DFT results

When Al3 In1 P2 Sb2 in P3m1, trigonal is calculated with DFT (PBEsol), the GH is 31.62 GPa, the Young's modulus (Voigt–Reuss–Hill average) is 81.13 GPa, the second-order elastic constant C11 is 107.7 GPa, the second-order elastic constant C12 is 42.51 GPa and the second-order elastic constant C13 is 33.00 GPa. We ran MACE-MPA-0 (machine-learned potential) on Cr3W3B8 in P-1 and found that its GH is 178.5 GPa, its Young's modulus (Voigt–Reuss–Hill average) is 444.1 GPa, its maximum zone-centre phonon frequency ω_max of the modelled cell is 826.9 cm^-1, its Cr₃B₄–W₃B₄ mixing energy (Immm endmembers as reference) is 26.21 meV atom⁻¹, its Voigt-Reuss-Hill Poisson ratio ν_VRH is 0.244 and its longitudinal wave speed cL in a polycrystal is 7.068 km/s. We ran SevenNet-l3i5 (machine-learned potential) on Co3 Ge4 Ni1 Pd4 in I4̄2m, tetragonal and found that its GH is 33.11 GPa, its Young's modulus (Voigt–Reuss–Hill average) is 93.13 GPa, its maximum zone-centre phonon frequency ω_max of the modelled cell is 282.8 cm^-1, its PdNiGe–PdCoGe mixing energy (P4/nmm endmembers as reference) is -8.777 meV atom⁻¹, its Voigt-Reuss-Hill Poisson ratio ν_VRH is 0.406 and its longitudinal wave speed cL in a polycrystal is 4.723 km/s. We ran PET-MAD-S 1.6+D3(BJ) (machine-learned potential) on In4 S1 Te3 in Pm, monoclinic (remark: doubtful: it relaxed to a cell whose proportions differ from the given one's by over 8%) and found that its GH is 17.76 GPa, its Young's modulus (Voigt–Reuss–Hill average) is 44.06 GPa, its maximum zone-centre phonon frequency ω_max of the modelled cell is 281.3 cm^-1, its Voigt-Reuss-Hill Poisson ratio ν_VRH is 0.240, its longitudinal wave speed cL in a polycrystal is 2.905 km/s and its transverse sound velocity vt of the polycrystalline aggregate is 1.699 km/s. When Cs2 Se3 Sn1 Te1 Zn1 in Cm, monoclinic is calculated with PET-OMat-S (machine-learned potential), the GH is 8.24 GPa, the Young's modulus (Voigt–Reuss–Hill average) is 21.06 GPa, the maximum zone-centre phonon frequency ω_max of the modelled cell is 225.3 cm^-1, the Cs₂ZnSnTe₄–Cs₂ZnSnSe₄ mixing energy (I4̄2m endmembers as reference) is 6.367 meV atom⁻¹, the Voigt-Reuss-Hill Poisson ratio ν_VRH is 0.278 and the longitudinal wave speed cL in a polycrystal is 2.385 km/s. When As2 Ba1 Ir1 Ru1 in I4̄m2, tetragonal is calculated with PET-MAD-S 1.6 (machine-learned potential), the GH is 44.05 GPa, the Young's modulus (Voigt–Reuss–Hill average) is 111.5 GPa, the second-order elastic constant C11 is 177.3 GPa, the second-order elastic constant C12 is 57.00 GPa, the second-order elastic constant C13 is 43.66 GPa and the second-order elastic constant C33 is 101.7 GPa. We ran SevenNet-l3i5 (machine-learned potential) on Ba8 Fe1 Ga3 Se4 in Cm, monoclinic and found that its GH is 11.40 GPa, its Young's modulus (Voigt–Reuss–Hill average) is 27.82 GPa, its maximum zone-centre phonon frequency ω_max of the modelled cell is 265.9 cm^-1, its Voigt-Reuss-Hill Poisson ratio ν_VRH is 0.220, its longitudinal wave speed cL in a polycrystal is 2.681 km/s and its transverse sound velocity vt of the polycrystalline aggregate is 1.606 km/s. When Ge6 Mg5 O24 Zn7 in P1, triclinic is calculated with SevenNet-l3i5 (machine-learned potential), the GH is 29.54 GPa, the Young's modulus (Voigt–Reuss–Hill average) is 81.00 GPa, the maximum zone-centre phonon frequency ω_max of the modelled cell is 757.0 cm^-1, the Zn₂GeO₄–Mg₂GeO₄ mixing energy (R3̄ endmembers as reference) is -2.157 meV atom⁻¹, the Voigt-Reuss-Hill Poisson ratio ν_VRH is 0.371 and the longitudinal wave speed cL in a polycrystal is 6.006 km/s. We ran MACE-MPA-0 (machine-learned potential) on Ag1 Co1 in P3̄m1, trigonal and found that its GH is 44.24 GPa, its Young's modulus (Voigt–Reuss–Hill average) is 118.5 GPa, its second-order elastic constant C11 is 196.2 GPa, its second-order elastic constant C12 is 108.6 GPa, its second-order elastic constant C13 is 69.56 GPa and its second-order elastic constant C33 is 218.4 GPa. We ran SevenNet-0 (machine-learned potential) on Au1 Mn1 Zn6 in P4/mmm, tetragonal (remark: doubtful: it relaxed to a cell whose proportions differ from the given one's by over 8%) and found that its GH is 5.28 GPa, its Young's modulus (Voigt–Reuss–Hill average) is 15.53 GPa, its second-order elastic constant C11 is 105.9 GPa, its second-order elastic constant C12 is 86.22 GPa, its second-order elastic constant C13 is 82.16 GPa and its second-order elastic constant C33 is 92.53 GPa. We ran SevenNet-l3i5 (machine-learned potential) on Co1 Na1 Ni2 O6 in C2/m, monoclinic and found that its GH is 24.10 GPa, its Young's modulus (Voigt–Reuss–Hill average) is 61.47 GPa, its Voigt-Reuss-Hill Poisson ratio ν_VRH is 0.275, its longitudinal wave speed cL in a polycrystal is 4.297 km/s, its transverse sound velocity vt of the polycrystalline aggregate is 2.392 km/s and its Debye temperature (elastic) is 349.9 K. We ran EAM (force field) on ZrTiPd6 in P63/mmc and found that its GH is 31.64 GPa, its Young's modulus (Voigt–Reuss–Hill average) is 88.63 GPa, its second-order elastic constant C11 is 190.2 GPa, its second-order elastic constant C12 is 137.4 GPa, its second-order elastic constant C13 is 111.6 GPa and its second-order elastic constant C33 is 240.0 GPa. When Co3 Ni1 in I4/mmm, tetragonal is calculated with EAM (force field), the GH is 66.56 GPa, the Young's modulus (Voigt–Reuss–Hill average) is 177.4 GPa, the second-order elastic constant C11 is 221.6 GPa, the second-order elastic constant C12 is 155.3 GPa, the second-order elastic constant C13 is 154.7 GPa and the second-order elastic constant C33 is 220.9 GPa. When Ta4 Ti4 W3 in C2/m, monoclinic is calculated with EAM (force field), the GH is 71.10 GPa, the Young's modulus (Voigt–Reuss–Hill average) is 187.0 GPa, the Voigt-Reuss-Hill Poisson ratio ν_VRH is 0.315, the longitudinal wave speed cL in a polycrystal is 4.538 km/s, the transverse sound velocity vt of the polycrystalline aggregate is 2.359 km/s and the Debye temperature (elastic) is 303.7 K. When Ge1 N1 Sr2 Zn1 in P2₁/m, monoclinic is calculated with PET-OMat-S (machine-learned potential), the GH is 27.85 GPa, the Young's modulus (Voigt–Reuss–Hill average) is 69.37 GPa, the Voigt-Reuss-Hill Poisson ratio ν_VRH is 0.245, the longitudinal wave speed cL in a polycrystal is 4.247 km/s, the transverse sound velocity vt of the polycrystalline aggregate is 2.467 km/s and the Debye temperature (elastic) is 283.6 K. We ran EAM (force field) on Ag6 Al1 Au2 in Immm, orthorhombic and found that its GH is 32.83 GPa, its Young's modulus (Voigt–Reuss–Hill average) is 89.94 GPa, its maximum zone-centre phonon frequency ω_max of the modelled cell is 221.1 cm^-1, its Ag₈Al–Au₈Al mixing energy (I4/mmm endmembers as reference) is 0.833 meV atom⁻¹, its Voigt-Reuss-Hill Poisson ratio ν_VRH is 0.370 and its longitudinal wave speed cL in a polycrystal is 3.680 km/s.